DFT results

Compound	Symmetry	Case	Method	Shear modulus of elasticity [GPa]	Young's modulus [GPa]
orthorhombic Sc3CoO	Cmcm, No. 63	no spin	r2SCAN meta-GGA	43.8	117
Sc2OSe2	C2/m	-	r2SCAN meta-GGA	37	95